vapor-phase protolysis SiI(CH₃)₂(N(CH₃)₂) + HI → SiI₂(CH₃)(N(CH₃)₂) + CH₄ by r2SCAN-D4//ωB97X-D3(BJ) (remark: the same calculation in ωB97M-V missed its lab check on activation energies) => enthalpy barrier at 298 K with respect to the free reactants on the singlet potential energy surface 154.9 kJ mol⁻¹
the gas-phase silylation Ru(Me-amd)2(CO)2 + SiH2Cl2 → Ru(Me-amd)(SiHCl2)(CO)2 + HMe-amd, HMe-amd: N,N'-dimethylacetamidine, Me-amd: N,N'-dimethylacetamidinate by PW6B95-D3(BJ)//ωB97X-D3(BJ) (remark: not checked against measurements; part of the path wasn't followed, so the barrier may be higher) => enthalpy barrier at 298 K with respect to the free reactants on the singlet potential energy surface 41.2 kJ mol⁻¹